Simulation summary

At the DFT (r2SCAN) level, Sc$_{3}$GaO$_{4}$ (scandium gallium oxide) in R3 shows a ρ of 4.35 g/cm³, an energy above the convex hull of competing phases of 90 meV atom⁻¹, a cohesive energy of 6.50 eV per atom and an electronic density of states at the Fermi level N(E$_{F}$) of 0.09 per eV per atom.